With DFT-HSE06, we obtain for SnPO₃F (#147) a calculated least direct gap of 4.66 eV.

With DFT-PBE, we obtain for rocksalt SnSb a net moment of 0.0 μB per atom.

With DFT-r2SCAN, we obtain for IrSrGe₃ (#107) an energy of formation of -0.6 eV per atom.

With r²SCAN+rVV10, we obtain for BPS₄ (#23) a hole mass in the heaviest direction of 4.52 mₑ, a holes' distance to the next band at their edge of 1.13 eV, an electrons' least distance to the next band, among the states near their edge of 0.93 eV, a holes' least distance to the next band, among the states near their edge of 0.78 eV and a limited density-of-states mass of the electrons of 1.63 mₑ.

With DFT-PBEsol, we obtain for Ti₂O₃F (#123) an energy of formation of -3.1 eV per atom.

Calculations on LuMg4O4N (I4/mmm) with DFT-HSE06 yield a calculated least direct gap of 1.88 eV, a density of 5.53 g/cm³ and an energy above competing phases of 102 meV/atom.

With r²SCAN, averaged at 300 K, we obtain for FeLi₄As₂ (#28) a mean hole mass of 0.73 mₑ.

With Boltzmann equation in PET-MAD (on a structure that the potential relaxed and DFT didn't), we obtain for MgCa₃Si₂ (#11) (temperature: 300) a free path beyond which half of the heat is carried at 300 K by the Boltzmann equation in a learned potential of 18.4 nm.

Calculations on NaGe₂N₃ (#36) with r²SCAN+rVV10 yield a calculated Kane energy of the transition across the least direct gap of 3.09 eV.

With DFT-HSE06, we obtain for CsLuO2 (P63/mmc) an electronic permittivity of 3.71, a lowest optical vibration at Γ of 34 cm⁻¹ and a highest vibration at Γ, with the longitudinal shift of 487 cm⁻¹.

With DFT-r2SCAN, we obtain for Sc₂Pr₂As₂O₃ (#139) (remark: 4f moments left out) a net moment of 0.0 μB per atom.

Calculations on NaC₂O₂ (#14) with r²SCAN+rVV10 yield a net moment of 0.0 μB per atom.